DFT results

At the DFT (r2SCAN) level, a neutral O vacancy in CaAlO(BO3) [Ccc2] shows a change in net spin moment caused by a single vacancy of 0.00 Bohr magnetons. According to DFT (r2SCAN), a neutral vacancy on the N sublattice in trigonal Mg2 N2 Sr1 [P-3m1] (remark: unsure) has a change in net spin moment caused by a single vacancy of 0.00 Bohr magnetons. At the DFT (r2SCAN) level, a neutral vacancy on the N sublattice in orthorhombic Eu1 N1 Ni1 [Pnma] shows a change in net spin moment caused by a single vacancy of 0.98 Bohr magnetons. At the r2SCAN+rVV10 level, a neutral vacancy on the S sublattice in monoclinic Cu2 S2 Sn1 Te2 Zn1 [C2] shows a change in net spin moment caused by a single vacancy of 0.00 Bohr magnetons. At the r2SCAN+rVV10 level, a neutral Zr vacancy in FeZrCl6 [P-31c] shows a change in net spin moment caused by a single vacancy of 2.99 Bohr magnetons. According to DFT (r2SCAN), a neutral vacancy on the Ni sublattice in orthorhombic Ga1 Ni1 Sn1 [Cmce] has a change in net spin moment caused by a single vacancy of 0.00 Bohr magnetons. According to HSE06+D3, a neutral vacancy on the S sublattice in rhombohedral Pb3 S4 Sr1 [R-3m] has a change in net spin moment caused by a single vacancy of 0.00 Bohr magnetons. At the DFT (r2SCAN) level, a neutral vacancy on the O sublattice in orthorhombic Nb4 O5 [Cmmm] shows a change in net spin moment caused by a single vacancy of 0.00 Bohr magnetons. At the DFT (r2SCAN) level, a neutral vacancy on the Sc sublattice in orthorhombic Pd5 Sc6 Tc1 [Cmmm] shows a change in net spin moment caused by a single vacancy of 0.00 Bohr magnetons. At the r2SCAN+rVV10 level, a neutral vacancy on the Hg sublattice in orthorhombic Cs1 Hg1 Pr1 Te3 [Cmcm] (remark: 4f moments left out) shows a change in net spin moment caused by a single vacancy of 0.00 Bohr magnetons. According to r2SCANh, a neutral vacancy on the Se sublattice in rhombohedral As1 In3 Se3 [R3m] has a change in net spin moment caused by a single vacancy of 0.00 Bohr magnetons. According to DFT (r2SCAN), a neutral vacancy on the N sublattice in monoclinic Ga3 N4 Sc1 [Cm] has a change in net spin moment caused by a single vacancy of 1 Bohr magnetons.